Calculations on L10 NiCu(101) surface [No. 123] (10.0 Å film) with DFT (LDA) yield a specific surface energy of 2.13 J m-2.

Calculations on face-centered cubic Cu(110) surface (8.7 Å film) with DFT (PBEsol) (remark: doubtful: it includes the strain energy of another functional's geometry) yield a specific surface energy of 1.87 J m-2. In experiments on Cu (Fm-3m), the mean surface energy is 1.6 J/m² (just below melting point, approximate).

With DFT (r2SCAN), we obtain for the (11-20) surface of WMo2CrN4 [P-3m1] (4.2 Å film) (remark: doubtful: it includes the strain energy of another functional's geometry) a specific surface energy of 2.61 J m-2.

Calculations on Hf2ZrMoPb2(001) surface [No. 71] (15.1 Å film) with PET-MAD-S 1.6 (machine-learned potential) yield a specific surface energy of 0.74 J m-2.